A Zn atom (bonded to 4 O; 3.22 Å from the defect) at interstitial H (charge -1; as H on metal; nearest metals Zn at 1.7 Å, Ga at 1.8 Å, Zn at 2.2 Å, Zn at 3.0 Å and Zn at 3.1 Å) in amorphous Ga-Zn oxide (Ga:Zn = 1:5) was studied in LAK on r²SCAN geometries (remark: such values missed their lab check; a learned potential made the glass; usually not the lowest form at this charge), where its quadrupole coupling C_Q of ⁶⁷Zn equals -22.8 MHz.